the reaction W(C6H6)2* → W(C6H6)* + C6H6* on W(110) by RPBE//rev-vdW-DF2 (remark: the path may rise further; only an estimate, as no saddle converged) => activation energy from the adsorbed reactant 0.77 eV, ETS − E(gas-phase reactant) 0.73 eV
monoclinic HfO2 (P21/c), Zr on Hf's site next to interstitial H, charge 0, spin 1/2, about C1 symmetry, nucleus: Zr with 7 O at 2.14 to 2.25 Å and 1 H at 2.34 Å, part of the defect and with the most spin by r2SCAN on HSE06 geometries (remark: not checked against measurements; this charge is never the stable one) => ⁹¹Zr quadrupole coupling constant CQ 16.6 MHz
ordered In0.25Al0.75P (P-43m), W substituting for Al (W_Al), ordered alloy by r2SCAN with HSE06 band edges (remark: a further charge may be stable) => most positive thermodynamically stable charge state 2 e, lowest stable defect charge state -1 e
amorphous Ga-Zn oxide (Ga:Zn = 1:1), Zn atom (bonded to 4 O; 2.68 Å from the defect) at an O vacancy holding one H (charge -1; as H on metal; the missing O was bonded to 1 Ga and 3 Zn; nearest metals Ga at 1.8 Å, Zn at 2.6 Å, Zn at 2.6 Å, Zn at 2.7 Å and Ga at 2.8 Å) by DFT (r2SCAN) (remark: such values missed their lab check; a learned potential made the glass; metals trap two of the electrons; includes a lasting rearrangement of the glass) => C_Q(⁶⁷Zn) 30.7 MHz, EFG asymmetry parameter η 0.68
distorted, bare (100) slab of cubic TaN, surface Ta atom (bonded to 5 N, and to Co of the adsorbate; 0.6 Å below the adsorbate-free surface's top heavy atom; one of 2 alike) beside intact adsorbed CoCp2, 0.65 nm⁻² coverage by RPBE ΔSCF on r2SCAN+rVV10 geometries (remark: its lab check passed, but had no case like this; the thin slab distorts; the surface is metastable, as it has a lower form; partly dissociated, with a bond stretched by over 18%; the slab is probably too thin, so it may be 0.4 eV off; its calibration, in a metal, may not carry over) => BE(Ta 4f7/2) relative to the Fermi edge with single-line experimental calibration 23.70 eV
clean rutile TiO2(110), ordered monolayer of the phosphonic acid C18H39O3P (R-PO(OH)2 → RPO3H* + H*, R = octadecyl, H* on a surface anion), areal density 5.23 nm⁻², 2-molecule supercell by rev-vdW-DF2 (remark: this kind of calculation missed its lab check; sensitive to the slab's thickness; not every molecule is bonded to the surface; protons moved, so the layer isn't quite the equation's product) => molecular layer thickness, taken as the vertical distance from the uncoated surface's top atom to the layer's top atom, H not counted 23.6 Å
indium gallium oxide (amorphous, 3 In per 1 Ga), O atom (neighbours Ga at 1.92 Å (which has 4 O), In at 2.21 Å (5 O), In at 2.32 Å (5 O), In at 2.48 Å (6 O); 3.15 Å from the defect) at an O vacancy holding one H (charge +1; as H on metal; the missing O was bonded to 2 In and 2 Ga; nearest metals Ga at 1.9 Å, In at 2.3 Å, Ga at 2.4 Å, In at 2.5 Å and Ga at 3.4 Å) by r2SCAN ΔSCF (remark: not checked against measurements; a learned potential made the glass; the structure isn't a minimum in HSE06; includes a lasting rearrangement of the glass; without the cell's charged background, about 0.2 eV higher per unit of positive charge) => ΔBE(O 1s) relative to the O mean in the defect-free film 0.82 eV
CaF2 (Fm-3m), Li on Ca's site next to a vacancy of Ca, in the lowest form on its migration path by DFT-PBEsol (remark: the pair may not be bound; not checked against measurements) => lowest principal value of the elastic dipole tensor for q = -3, EF = E_VBM (positive = expansive) 12.3 eV, intermediate principal double-force moment of the defect (elastic dipole, positive = expansive), charge -3, Fermi level at the top of the valence band 12.3 eV, P1 in the -3 charge state for EF = Ev (elastic dipole principal values ordered P1 ≥ P2 ≥ P3, positive for dilatation of the crystal) 12.7 eV